Computed values

Q: What does LAK on r²SCAN geometries give for an O atom (bonded to 1 In and 3 Ga at 1.88 to 2.62 Å) in low-density a-InGaZnO4 (ρ = 5.53 g/cm³) (defect-free, quenched sample 7) (remark: such values missed their lab check; a learned potential made the glass; the sign means little, as η is near 1)?
A: The nuclear quadrupole coupling constant C_Q of ¹⁷O is -3.47 MHz.